Q: What does DFT-r2SCAN give for Sc3Mn2RhSi3 (Amm2)?
A: The nearest neighbours (Rh–Si) is 2.50 Å, the nearest neighbours (Mn–Si) is 2.54 Å and the nearest neighbours (Sc–Si) is 2.75 Å.

Task: estimate the DFT-r2SCAN result for HgH2P4O12 (P2_1/c, #14).
Answer: electrons per atom (filled shells, Hg 5d) 9.9, band centre from the valence band top (filled shells, Hg 5d) -3.71 eV, electrons per atom (filled shells, H 1s) 0.4, band centre from the valence band top (filled shells, H 1s) -8.15 eV, electrons per atom (filled shells, P 3p) 1.1 and band centre from the valence band top (filled shells, P 3p) -6.06 eV

Q: What does DFT-r2SCAN give for La8FeNi2 (C2/m, #12)?
A: The net moment is 0.0 μB/atom.

Q: What does DFT-r2SCAN give for Rb3Na2IrO6 (C2/m, #12)?
A: The field gradient Vzz (Na) is 1.24 ×10²¹ V/m², the field gradient's asymmetry (Na) is 0.39, the quadrupole coupling size (Na) is 3.12 MHz and the highest NQR line (Na) is 1.60 MHz.

Task: estimate the r2SCAN+rVV10 result for BaAuScTe3 (Pnma).
Answer: nearest neighbours (Au–Te) 2.80 Å, nearest neighbours (Sc–Te) 2.88 Å and nearest neighbours (Ba–Te) 3.44 Å

Task: estimate the r2SCAN+rVV10 result for RbLa2AgTe4 (Cmcm, #63).
Answer: band centre from the valence band top (filled shells, La 4f) -1.01 eV, electrons per atom (filled shells, Te 5s) 1.7, band centre from the valence band top (filled shells, Te 5s) -10.18 eV, electrons per atom (filled shells, Te 5p) 4.7 and band centre from the valence band top (filled shells, Te 5p) -1.69 eV

Q: What does DFT-r2SCAN give for Ba4Ag2Au5 (P2/m, #10)?
A: The resistivity times mean free path along worst axis is 64.8 ×10⁻¹⁶ Ω m².

Task: estimate the DFT-r2SCAN result for Zr3Al (Pmmn).
Answer: states at the Fermi level 0.78 per eV per atom

Task: estimate the DFT-r2SCAN result for zinc blende beryllium telluride.
Answer: electrons per atom (filled shells, Te 5s) 1.4, band centre from the valence band top (filled shells, Te 5s) -11.20 eV, electrons per atom (filled shells, Te 5p) 4.1 and band centre from the valence band top (filled shells, Te 5p) -2.83 eV

Q: What does DFT-r2SCAN give for KNaSeO3 (P-3m1, #164)?
A: The volume is 16 Å³/atom.

Task: estimate the DFT-r2SCAN result for Y2ScRh3 (Cmmm, #65).
Answer: permittivity at 633 nm (ε1) -4.1 and permittivity at 633 nm (ε2) 9.7

Q: What does DFT-r2SCAN give for LaSe2F (Cm, #8)?
A: The electron mass (at 11° from a) is 0.21 m_e, the electron mass (along b) is 0.58 m_e and the electron mass (at 11° from the normal to the ab plane) is 1.1 m_e.